Calculated properties

MoPO4 (space group Cmcm, No. 63) by r2SCAN => highest Γ-point phonon frequency without LO–TO splitting 1182 cm⁻¹
ThTaN3 (space group Pnma) by r2SCAN => highest Γ-point phonon frequency without LO–TO splitting 883 cm⁻¹
Li2AgAs (space group F-43m) by r2SCAN+rVV10 => highest Γ-point phonon frequency without LO–TO splitting 340 cm⁻¹
CuReN2 (space group P63/mmc, No. 194) by r2SCAN => highest Γ-point phonon frequency without LO–TO splitting 898 cm⁻¹
SrTiGeO5 (space group C2/c, No. 15) by r2SCAN => highest Γ-point phonon frequency without LO–TO splitting 867 cm⁻¹
Cs2SnGeBr6 (space group Fm-3m, No. 225) by r2SCAN+rVV10 => highest Γ-point phonon frequency without LO–TO splitting 165 cm⁻¹